Computed values

At the HSE06-D3(BJ)//r²SCAN+rVV10 level, the reaction C (adatom) + Si (top layer) → C (top layer) + Si (adatom) (an adatom's exchange into the top layer) on clean Si(001)-2x1 with its in-plane lattice constant changed by −1.5% (cell cross-section 2.29 nm² parallel to the surface) (remark: not checked against measurements) shows a reaction energy ΔE of -0.59 eV.